DFT results

HSE06 on r2SCAN geometries run on amorphous In-Ga-Zn oxide (In:Ga:Zn = 1:3:2), O atom (bonded to 2 In and 2 Ga; 3.96 Å from the defect) at interstitial H (charge -1; as a hydroxyl; nearest metals Ga at 2.3 Å, Zn at 2.4 Å, Zn at 2.7 Å, In at 2.8 Å and Ga at 2.8 Å) (remark: such values missed their lab check; a learned potential made the glass; metals trap two of the electrons, and in HSE06 such forms are almost never as stable as charge +1; includes a lasting rearrangement of the glass) finished: ¹⁷O quadrupole coupling C_Q (eQV_zz/h) = 3.55 MHz
LAK on r2SCAN geometries run on non-crystalline In-Zn oxide of metal composition In:Zn = 1:3, O atom (bonded to 2 In and 2 Zn; 2.50 Å from the defect) at an O vacancy holding two H (charge +2; as one H on metal and a hydroxyl; the missing O was bonded to 3 In and 1 Zn; nearest metals Zn at 1.7 Å, In at 2.0 Å, In at 2.6 Å, In at 3.0 Å and In at 3.6 Å) (remark: such values missed their lab check; a learned potential made the glass) finished: ¹⁷O quadrupole coupling C_Q (eQV_zz/h) = -2.51 MHz
LAK on r2SCAN geometries run on non-crystalline In-Zn oxide of metal composition In:Zn = 2:1, O atom (bonded to 3 In and 1 Zn; 2.38 Å from the defect) at an O vacancy holding one H (charge -1; as H on metal; the missing O was bonded to 4 In; nearest metals In at 2.0 Å, In at 2.2 Å, In at 2.3 Å, In at 2.6 Å and Zn at 3.5 Å) (remark: such values missed their lab check; a learned potential made the glass; it may ionize in a larger cell; metals trap two of the electrons, and in HSE06 such forms are almost never as stable as charge +1) finished: ¹⁷O quadrupole coupling C_Q (eQV_zz/h) = 4.56 MHz
LAK on r2SCAN geometries run on non-crystalline Ga-Zn oxide of metal composition Ga:Zn = 1:1, O atom (bonded to 2 Ga and 1 Zn; 2.91 Å from the defect) at an O vacancy (charge 0; the missing O was bonded to 2 Ga and 1 Zn; nearest metals Zn at 1.5 Å, Ga at 1.6 Å, Ga at 2.5 Å, Zn at 3.0 Å and Ga at 3.3 Å) (remark: such values missed their lab check; a learned potential made the glass) finished: ¹⁷O quadrupole coupling C_Q (eQV_zz/h) = 4.24 MHz
HSE06 on r2SCAN geometries run on non-crystalline In-Zn oxide of metal composition In:Zn = 5:1, O atom (bonded to 4 In; 3.46 Å from the defect) at an O vacancy holding two H (charge +2; as one H on metal and a hydroxyl; the missing O was bonded to 2 In and 1 Zn; nearest metals Zn at 1.8 Å, In at 2.2 Å, In at 2.5 Å, In at 3.4 Å and In at 3.4 Å) (remark: such values missed their lab check; a learned potential made the glass) finished: ¹⁷O quadrupole coupling C_Q (eQV_zz/h) = -1.69 MHz
r2SCAN run on non-crystalline Ga-Zn oxide of metal composition Ga:Zn = 1:5, O atom (bonded to 1 Ga and 3 Zn; 3.21 Å from the defect) at interstitial H (charge -1; as H on metal; nearest metals Zn at 1.6 Å, Ga at 2.6 Å, Zn at 2.7 Å, Zn at 3.0 Å and Ga at 3.0 Å) (remark: such values missed their lab check; a learned potential made the glass; usually not the lowest form at this charge; includes a lasting rearrangement of the glass) finished: ¹⁷O quadrupole coupling C_Q (eQV_zz/h) = -1.53 MHz, asymmetry ηQ of the quadrupole coupling tensor = 0.19
HSE06 on r2SCAN geometries run on amorphous In-Ga-Zn oxide (In:Ga:Zn = 5:1:6), O atom (bonded to 2 In and 3 Zn; to 2 In and 4 Zn without the defect; 2.59 Å from the defect) at interstitial H (charge +1; as a hydroxyl; nearest metals Zn at 2.2 Å, In at 2.5 Å, Zn at 2.5 Å, In at 2.5 Å and In at 2.6 Å) (remark: such values missed their lab check; a learned potential made the glass) finished: ¹⁷O quadrupole coupling C_Q (eQV_zz/h) = 3.08 MHz
HSE06 on r2SCAN geometries run on non-crystalline In-Ga oxide of metal composition In:Ga = 1:1, O atom (bonded to 2 In and 1 Ga at 1.83 to 2.11 Å), quenched sample no. 7, free of defects (remark: such values missed their lab check; a learned potential made the glass) finished: ¹⁷O quadrupole coupling C_Q (eQV_zz/h) = 3.99 MHz
LAK on r2SCAN geometries run on non-crystalline Ga-Zn oxide of metal composition Ga:Zn = 1:2, O atom (neighbours Ga at 1.86 Å (which has 5 O), Zn at 1.96 Å (4 O), Zn at 2.00 Å (3 O); 3.05 Å from the defect) at interstitial H (charge -1; as H on metal; nearest metals Zn at 1.7 Å, Zn at 1.8 Å, Zn at 2.7 Å, Zn at 3.0 Å and Zn at 3.3 Å) (remark: such values missed their lab check; a learned potential made the glass; usually not the lowest form at this charge; includes a lasting rearrangement of the glass) finished: ¹⁷O quadrupole coupling C_Q (eQV_zz/h) = -3.93 MHz, asymmetry ηQ of the quadrupole coupling tensor = 0.87
HSE06 on r2SCAN geometries run on non-crystalline In–Ga–Zn oxide with [In]:[Ga]:[Zn] = 3:2:1, O atom (bonded to 1 In, 1 Ga and 1 Zn; 3.19 Å from the defect) at an O vacancy (charge 0; the missing O was bonded to 4 In; nearest metals In at 1.7 Å, In at 2.1 Å, In at 2.1 Å, In at 2.3 Å and Ga at 3.3 Å) (remark: such values missed their lab check; a learned potential made the glass) finished: ¹⁷O quadrupole coupling C_Q (eQV_zz/h) = 4.20 MHz
HSE06 on r2SCAN geometries run on In₂O₃ (amorphous), O atom (bonded to 4 In; 2.54 Å from the defect) at an O vacancy (charge +2; the missing O was bonded to 4 In; nearest metals In at 2.2 Å, In at 2.6 Å, In at 2.7 Å, In at 2.8 Å and In at 3.6 Å) (remark: such values missed their lab check; a learned potential made the glass; includes a lasting rearrangement of the glass) finished: ¹⁷O quadrupole coupling C_Q (eQV_zz/h) = -1.92 MHz
HSE06 on r2SCAN geometries run on non-crystalline In-Ga oxide of metal composition In:Ga = 1:5, O atom (bonded to 3 Ga; 3.58 Å from the defect) at an O vacancy holding one H (charge +1; as H on metal; the missing O was bonded to 3 Ga; nearest metals Ga at 1.9 Å, Ga at 2.2 Å, Ga at 2.5 Å, Ga at 3.4 Å and Ga at 3.4 Å) (remark: such values missed their lab check; a learned potential made the glass; includes a lasting rearrangement of the glass) finished: ¹⁷O quadrupole coupling C_Q (eQV_zz/h) = 4.54 MHz